First-principles data

diamond cubic Si (Fd-3m), Pd on Si's site next to interstitial H, charge 0, spin 1/2, about C1 symmetry, nucleus: Si with 4 Si at 2.34 to 2.36 Å, 5.97 Å from the atom with the most spin | DD-PBE0 on HSE06 geometries | net spin on the atom (in its Voronoi cell) 0.035 electrons
4H-SiC (P6_3mc), interstitial O atom next to an interstitial H atom (O_i–H_i), 4H polytype, charge 0, spin 1/2, about C1 symmetry, nucleus: Si with 4 C at 1.87 to 1.90 Å, 2.75 Å from the atom with the most spin | DD-PBE0 on HSE06 geometries (remark: this charge is never the stable one) | net spin on the atom (in its Voronoi cell) 0.059 electrons